Simulation summary

Formula & Symmetry & System & Functional & Result \\
\hline
Mn₃Zn₉Si & P6₃/mmc, hexagonal & - & GGA-PBE & volume 14.4 Å³/atom \\
LiNbO2 & P63/mmc & +2% biaxial strain in the (11-20) plane, other dimensions held & HSE06@PBE & theoretical smallest direct gap 2.233 eV \\